DFT results

We ran HSE06 ΔSCF on r²SCAN+rVV10 geometries on a surface Hf atom (bonded to 4 F and 4 O; 2.2 Å below the adsorbate-free surface's top heavy atom) beside intact adsorbed SiH3(NiPr2) on fluorinated (-111) facet of m-HfO2 (θ_F = 18.3 nm⁻²) (coverage 0.76 per nm²) (remark: its lab check passed, but had no case like this; the surface is metastable, as it has a lower form; its calibration, in a metal, may not carry over; a bond of the surface opens; less sure, as electrons probably drifted into a level that the hole pulls down; less sure for a transition metal in a compound) and found that its Hf 4f7/2 core ionization energy (relative to the vacuum level of the surface with no adsorbate, calibrated using one experimental peak) is 24.90 eV.